Computed values

According to PBEsol, an IrSiTe(100) slab (P21/c, no. 14) (17.3 Å slab) has a CBM depth below vacuum of 4.7 eV.
At the r2SCAN+D3(BJ) level, a nanosheet of AsP (P21/m, no. 11) (number of layers: 4) shows a CBM depth below vacuum of 4.4 eV.
According to LDA, an AuAsO4(100) slab (I-4, no. 82) (12.1 Å slab) has a CBM depth below vacuum of 6.4 eV.
At the HISS level, a nanosheet of InSbSe3 (Cmc21, no. 36) (number of layers: 2) shows a CBM depth below vacuum of 4.6 eV.
At the HISS level, a Pt2CoO6(11-20) slab (P-31m, no. 162) (10.2 Å slab) (remark: doubtful) shows a CBM depth below vacuum of 5.7 eV.
According to r2SCAN, a GaIn2P2As(100) slab (I-4m2, no. 119) (8.2 Å slab) has a CBM depth below vacuum of 3.9 eV.
According to HSE06, a WLiNa3O5(010) slab (P-1, no. 2) (11.4 Å slab) has a CBM depth below vacuum of 1.1 eV.
According to PBEsol, the (010) surface of KGeF3 (P21/m) (11.2 Å film) has a CBM depth below vacuum of 1.8 eV.
According to HSEsol, a nanosheet of Y2CI2 (R-3m, no. 166) (1-layer) has a CBM depth below vacuum of 4.5 eV.
At the PBEsol level, a FeRbCs2F6(110) slab (Fm-3m, no. 225) (9.7 Å slab) shows a CBM depth below vacuum of 4.0 eV.
At the PBEsol level, an InBi3Se6(110) slab (Cmc21, no. 36) (8.9 Å slab) shows a CBM depth below vacuum of 4.6 eV.
According to r2SCAN+rVV10, a nanosheet of Sn2CdPbS4 (Pm, no. 6) (1-layer) (remark: doubtful) has a CBM depth below vacuum of 2.9 eV.
According to HSE06, an In2BaTe4(101) slab (P4/nbm, no. 125) (13.6 Å slab) has a CBM depth below vacuum of 4.0 eV.
According to PBEsol, an AlBa2LiS4(001) slab (P21/m, no. 11) (15.6 Å slab) has a CBM depth below vacuum of 1.8 eV.
At the HISS level, the (110) surface of AuO (P21/c) (14.0 Å film) shows a CBM depth below vacuum of 6.4 eV.
According to PBEsol, a Zn2CdMgTe4(11-20) slab (R3m, no. 160) (8.8 Å slab) has a CBM depth below vacuum of 3.5 eV.